Calculated properties

| crystal | symmetry | functional | energy of formation [eV/atom] |
|---|---|---|---|
| NpLi3N3 | Pm-3m, no. 221 | r2SCAN | -1.1 |
| MoV2Si | P42/mmc, no. 131 | r2SCAN | -0.5 |